compound & system & method & r(Ta–C) of the scissile bond [angstrom] & Mayer bond order of the reaction's scissile Ta–C bond & r(H–Si) of the scissile bond [angstrom] & Mayer bond order of the reaction's scissile H–Si bond & Ta–Si separation for the bond created by the reaction [angstrom] & Ta–Si Mayer BO (bond made in the reaction) \\
\hline
product complex of the gas-phase silylation TaCp(CO)4 + SiH4 → Ta(SiH3)(CO)4 + CpH & singlet & ωB97X-D3(BJ) & 2.31 & 2.21 & 4.52 & 0.00 & 2.66 & 0.78 \\